Computed values

r2SCAN+D4 predicts that TiGeTe<sub>4</sub> (Cmc2<sub>1</sub>, no. 36) has a mean width of the phonons, as a share of their frequency, in r2SCAN with dispersion forces at 300 K of 1.5 %, a ratio of the lattice thermal conductivity in r2SCAN with dispersion forces at 300 K in the best direction to that in the worst of 8.1, a free path beyond which half of the heat is carried at 300 K by the Boltzmann equation in r2SCAN of 32.3 nm, a mean lattice thermal conductivity with one isotope of each element at 300 K by the Boltzmann equation in r2SCAN of 3.05 W/(m K), a lattice thermal conductivity in r2SCAN with dispersion forces at 300 K in the best direction of 6.1 W/(m K) and a share of the heat-carrying phonons' scattering that is by four-phonon collisions at 300 K by the Boltzmann equation in r2SCAN of 8 %.